Computed values

crystal  symmetry  system  lab value  method  remark  result
2H-MoTe2  -  (0001) biaxial strain, ε = +3%  -  rev-vdW-DF2  -  ε_⊥ (normal to the (0001) plane) -1.521 %
NaSc2AgO4  C2/m  -  -  WC  -  hole effective mass (harmonic mean over directions) 1.854 m_0
HfLu  P-6m2  -  -  PET-OMat-S (machine-learned potential)  -  E_f 0.1 eV per atom
ordered Al0.75In0.25P  Amm2  under uniaxial strain of +2.25% in the [100] direction, other dimensions fixed  -  HSE06@PBE  -  calculated band gap 2.3 eV
YSn3  Fm-3m  fixed YCd3 cell  -  PBEsol  without LO-TO splitting  highest-frequency Γ mode without LO–TO splitting 160 cm^-1
VSSe  -  ultrathin sheet  -  LDA  -  maximum site-projected spin moment 0.404 Bohr magnetons
CrMnB8  C2/m  under biaxial strain of +1.5% in the (001) plane, other dimensions fixed  -  MACE-MPA-0 (machine-learned potential)  -  total energy per atom referenced to zero strain 7.240 meV/atom; average of the two in-plane principal stresses (tension taken as positive) 10.09 GPa
Co3NiGeSi3  R3  (0001) biaxial strain, ε = +2%  -  PBEsol  -  lattice parameter a 6.398 Å; unit cell dimension c 7.642 Å; ρ_calc 7.214 g/cm³; average nearest-neighbor distance 2.325 Å; shortest Co nearest-neighbour distance 2.314 Å; longest Co–neighbour distance in the first coordination sphere 2.831 Å
Mo2Rh  Fm-3m  -  -  LDA  doubtful: it includes the strain energy of another functional's geometry  E_f 0.9 eV per atom
Mo3WS8  -  sheet, +3.2% biaxial strain in its plane  -  HSE06@PBE  -  calculated band gap 1.5 eV
ordered Si0.5Ge0.3Sn0.2  R3m  at 2 gigapascals  -  PET-OMAD-S (machine-learned potential)  -  mean atomic volume 23 Å^3/atom
Pb4HgS4Se  Cm  -  -  PBEsol  -  ρ_calc 7.868 g/cm³; average nearest-neighbor distance 2.685 Å; lattice parameter a 14.10 Å; lattice parameter b 4.232 Å; unit cell dimension c 10.41 Å; β (conventional cell) 122.8 °
Ga5AlN6  P3m1  -  -  rSCAN  doubtful: it includes the strain energy of another functional's geometry  E_f -0.8 eV per atom
hexagonal Laves phase HfFe2  -  -  -  SCAN  doubtful: it includes the strain energy of another functional's geometry  E_f -0.3 eV per atom
FeCo2Te4  C2/m  -  -  r²SCAN+rVV10  -  net magnetization 0.4 Bohr magnetons per atom
KTaO3  Cmcm  -  KTaO3 (perovskite): band gap = 3.5 eV (indirect)  PBEsol  -  calculated band gap 3.9 eV